Computed values

Crystal; Space group; System; Theory; IP [eV]
ordered Mg0.5Cd0.5I2; -; nanosheet; HSE06@PBE; 6.83
SnGeO4; Cmmm; (010) surface, 9.8 Å film; DFT (PBE); 7.35
silicon dioxide (SiO2); -; film with its surfaces parallel to the (001) planes, thickness ≈ 8 Å, Hf substituted for the outermost Si; DFT (PBEsol); 2.59
ScAlO3; R3c; (11-20) surface, 10.1 Å film; DFT (PBE); 6.51